1. Ca2Sn2AsP [P4mm]: PET-OMAD-S (machine-learned potential) lowest optical phonon at the zone centre (negative if imaginary) 46.58 cm⁻¹
2. Si$_{2}$CGe [Pm], neutral Si monovacancy (site 8 of 8), 32-atom simulation cell, with respect to the elemental phases: MACE-MPA-0 (machine-learned potential) (remark: doubtful: it relaxed to a cell whose proportions differ from the given one's by over 8%) formation energy 0.77 eV
3. ZrS$_{2}$ [R$\bar{3}$m], 2D sheet, 4L: rVV10 cleavage energy 0.37 J/m2
4. Mg7Au2In [I4/mmm], neutral Mg-on-Au antisite, 50-atom cell: r2SCAN+D3(BJ) density of states within about 0.4 eV of the Fermi level 0.363 states/eV per atom